monoclinic Lu2Ge2O7 (lutetium pyrogermanate) [No. 12] by r²SCAN -> electron effective mass 0.41 electron masses
orthorhombic RbSr2TaO5 [No. 71], (010) slab, 9.4 Å slab by r²SCAN -> surface energy 1.1 J/m²
rhombohedral Ni3CuS8 [No. 148], Zn incorporated on the Ni sublattice, 1 out of 6 by r²SCAN (remark: doubtful: the cells may be in different spin or electronic states, so their differences needn't come from the stated change) -> density of states within about 0.4 eV of the Fermi level 0.270 states/eV per atom
orthorhombic NiBi (nickel bismuthide) [No. 63], (100) slab, 7.4 Å slab by MS-PBEl -> work function 4.1 eV
Ti4MoIr5 [P4/mmm], (110) surface, 6.1 Å film by HSE -> theoretical band gap 0.0 eV
rhombohedral GeAs2Te4 [No. 166], Ir incorporated on the Ge sublattice, 1 out of 4 by r²SCAN (remark: doubtful: it includes the strain energy of another functional's geometry) -> substitution energy 0.1 eV
CsK2At3 [P-3m1] by HISS -> theoretical smallest direct gap 4.183 eV
Mg3VO4 [Cmmm], Ca substituting for Mg (site 1 of 2), 1 in 12 by HISS -> theoretical widest gap near the Fermi level 3.622 eV, theoretical gap between filled and empty levels 3.622 eV, net spin moment of the cell 0.000 μB, largest spin moment on one atom 2.425 μB
Ba3Mg2 [P4/mmm], (101) surface, 8.4 Å film by HSE03 -> work function 2.6 eV
orthorhombic Si4C3Ge [No. 31], (010) slab, 11.5 Å slab by LDA -> density of states within about 0.2 eV of the Fermi level 0.239 states/eV per atom
orthorhombic VIr2Al8 [No. 71], (001) slab, 11.1 Å slab by r²SCAN -> mean distance to the nearest neighbour 2.529 Å, distance between the film's outermost nuclei 9.567 Å, shortest distance between two atoms 2.456 Å
monoclinic Zr2PdGe2 [No. 12], neutral vacancy on the Zr sublattice (15-fold site), supercell size: 30 atoms, reference: pure elements by HSE (remark: doubtful: it includes the strain energy of another functional's geometry) -> formation energy 3.8 eV